Calculated properties

With scalar-relativistic r2SCAN, we obtain for an isolated pair of neutral Zn and Hg atoms (lowest electronic state found, positive if the Hg end is positive) a dipole moment (2.4 Å apart) of 0.27 D, a dipole moment (2.6 Å apart) of 0.20 D and a dipole moment (2.8 Å apart) of 0.13 D.

Calculations on Ti on W's site in 2H-WSe2 in P63/mmc (2H polytype, at the measured lattice, charge -2, atom: W with 6 Se at 2.52 to 2.53 Å, 3.3 Å from the defect) with r2SCAN ΔSCF (remark: such values missed their lab check, which had only other elements) yield a core-level W 4f binding-energy shift (relative to the perfect crystal) of -0.89 eV, an initial-state part of the W 4f shift (relative to the perfect crystal) of -0.88 eV and a final-state (screening) part of the W 4f shift (relative to the perfect crystal) of -0.01 eV.

With RPBE, we obtain for the Σ9 (552)/(-1-12)[1-10] asymmetric tilt grain boundary in bcc W (remark: not checked against measurements; the cut leaves faces that lie above the crystal's plain ones) a work of separation of 4.52 J/m².

Calculations on a Zn atom (bonded to 4 O; to 5 O without the defect; 3.79 Å from the defect) at an O vacancy holding one H (charge -1; as H on metal; the missing O was bonded to 2 In and 1 Zn; nearest metals Zn at 1.8 Å, In at 2.1 Å, In at 2.3 Å, In at 3.3 Å and In at 3.4 Å) in a-In–Ga–Zn–O with cation ratio In:Ga:Zn = 2:1:3 with r2SCAN meta-GGA (remark: not checked against measurements; a learned potential made the glass; metals trap two of the electrons, and in HSE06 such forms are almost never as stable as charge +1; includes a lasting rearrangement of the glass; without the cell's charged background, about 0.2 eV higher per unit of positive charge; with the core hole its sign may differ) yield an initial-state Zn 1s binding-energy shift (relative to its element's mean in the defect-free film) of -0.12 eV and an initial-state Zn 1s binding-energy shift (relative to the same atom without the defect) of 0.14 eV.

With scalar-relativistic r2SCAN, we obtain for a neutral Ne atom interacting with a neutral K atom in vacuum (lowest electronic state found) a highest occupied orbital energy (2.6 Å apart) of -2.47 eV, a highest occupied orbital energy (2.8 Å apart) of -2.49 eV and a highest occupied orbital energy (3 Å apart) of -2.51 eV.

With DFT (PBEsol), we obtain for Sb on B's site in cubic BAs in F-43m (charge +1, 1 unpaired electron) (remark: from a small supercell, whose images affect the defect strongly) an on-site force constant of Sb (softest direction) of 16.9 eV/Å², an on-site force constant of Sb (intermediate direction) of 16.9 eV/Å² and an on-site force constant of Sb (stiffest direction) of 17.0 eV/Å².

Calculations on adsorbed Ru(PF3) on Al-terminated RuAl(100) with rev-vdW-DF2 (remark: this method missed its lab check) yield a formation energy (against Ru(s), HF(g), PH3(g) and H2(g)) of -1.80 eV.

Calculations on the Cl2/Ge(100) adsorption system, bare p(2×2) substrate with buckled dimers (coverage 0.78 per nm², reacted: split into 2 × Cl (on Ge), 1 Cl-Cl bond opened) with ωB97M-V//r2SCAN+rVV10 (remark: the same calculation in r2SCAN+rVV10 missed its lab check) yield a reactive adsorption energy from the gas (negative if exothermic) of -4.60 eV.